Fe5 Sn7 (I4mm, No. 107) by LDA => magnetic moment 0.7 μB/atom
Fe1 Ni2 Pd6 (Fmmm, No. 69) by r²SCAN => magnetic moment 0.8 μB/atom
Fe3 Mo1 (Pm-3n, No. 223) by WC (remark: doubtful) => magnetic moment 1.4 μB/atom
RuAl3Co2 (P3m1) by r²SCAN => magnetic moment 0.7 μB/atom
NaRhF6 (R-3), +1% biaxial strain in the (0001) plane by PBEsol => magnetic moment 0.2 μB/atom
Fe1 Pd3 Pt5 (Imm2, No. 44), moments aligned ferromagnetically by optB86b-vdW => magnetic moment 0.6 μB/atom
Mn3Rh (P-4m2), +3.6% shear strain between [001] and [110] by r²SCAN => magnetic moment 0.0 μB/atom
PdFe2Te4 (C2/m), spins up-up-down-down by LDA (VWN) => magnetic moment 0.0 μB/atom
Tb2O2S (I4/mmm) by r²SCAN => magnetic moment 2.4 μB/atom
B2 TiAu (Pm-3m), at 5 GPa by LDA (VWN) => magnetic moment 0.0 μB/atom
O6 Ru1 Sr1 Te1 (P312, No. 149), -2.25% (0001) biaxial strain by HISS => magnetic moment 0.2 μB/atom
Co6 Ni1 Pd1 (Pmm2, No. 25) by PBEsol+SOC => magnetic moment 1.4 μB/atom